Simulation summary

| Formula | Symmetry | Theory | Energy at which direct absorption first reaches 1 per micrometre [eV] | Calculated absorption edge offset above E_g [eV] | Energy at which direct absorption first reaches 10 per micrometre [eV] | Direct contribution to the absorption coefficient at 589 nm [per μm] | Theoretical maximum power conversion efficiency of a 0.5 μm thick solar cell from direct absorption [%] |
|---|---|---|---|---|---|---|---|
| triclinic C20H20O6 | P-1 | r²SCAN+rVV10 shifted to the HSE06 gap | 4.64 | 0.04 | 4.83 | 0.00 | 0.0 |